Q: What does r2SCAN+rVV10 give for K2LiHgCl5 (Cmc2_1, no. 36)?
A: The V_zz(Hg) is -17.8 ×10²¹ V/m² and the asymmetry parameter of the electric field gradient at Hg is 0.48.

Q: What does DFT (r2SCAN) give for Ba6Pd3Au (P2_1/m, no. 11)?
A: The V_zz(Au) is -7.23 ×10²¹ V/m², the asymmetry parameter of the electric field gradient at Au is 0.06, the magnitude of C_Q(Au) is 95.6 MHz and the max. NQR freq. (Au) is 47.8 MHz.

Task: estimate the DFT (r2SCAN) result for Ti3Pt2Ga4 (C2/m, no. 12).
Answer: V_zz(Pt) 4.76 ×10²¹ V/m² and asymmetry parameter of the electric field gradient at Pt 0.61

Task: estimate the DFT (r2SCAN) result for NbV5Ir2 (P-4m2, no. 115).
Answer: V_zz(Ir) -0.71 ×10²¹ V/m² and asymmetry parameter of the electric field gradient at Ir 0.97

Task: estimate the r2SCAN+U result for EuCr(PO4)2 (C2/c).
Answer: V_zz(P) -1.69 ×10²¹ V/m² and asymmetry parameter of the electric field gradient at P 0.40

Task: estimate the DFT (r2SCAN) result for Hf2Ti3Ir (P63/mmc).
Answer: V_zz(Ir) 27.3 ×10²¹ V/m², asymmetry parameter of the electric field gradient at Ir 0.00, magnitude of C_Q(Ir) 538 MHz and max. NQR freq. (Ir) 269 MHz

Task: estimate the DFT (r2SCAN) result for Sr2Pd15Au2 (R-3m, no. 166).
Answer: V_zz(Au) 8.54 ×10²¹ V/m² and asymmetry parameter of the electric field gradient at Au 0.00

Task: estimate the DFT (r2SCAN) result for Hf2Fe3Ir (R-3m, no. 166).
Answer: V_zz(Hf) 1.57 ×10²¹ V/m², magnitude of C_Q(Hf) 128 MHz and max. NQR freq. (Hf) 27.5 MHz

Task: estimate the r2SCAN+rVV10 result for K2HgSnI6 (R3, no. 146).
Answer: V_zz(Hg) 47.7 ×10²¹ V/m², asymmetry parameter of the electric field gradient at Hg 0.00, magnitude of C_Q(Hg) 446 MHz and max. NQR freq. (Hg) 223 MHz

Task: estimate the DFT (r2SCAN) result for Fe2IrB (Cmcm).
Answer: V_zz(Ir) -3.31 ×10²¹ V/m², asymmetry parameter of the electric field gradient at Ir 0.65, magnitude of C_Q(Ir) 65.4 MHz and max. NQR freq. (Ir) 34.9 MHz

Task: estimate the DFT (r2SCAN) result for Sr4PtAg3 (Pmm2, no. 25).
Answer: V_zz(Pt) -12.4 ×10²¹ V/m² and asymmetry parameter of the electric field gradient at Pt 0.85

Task: estimate the DFT (r2SCAN) result for CaMgPt2Al (I-4m2, no. 119).
Answer: V_zz(Pt) -23.2 ×10²¹ V/m² and asymmetry parameter of the electric field gradient at Pt 0.49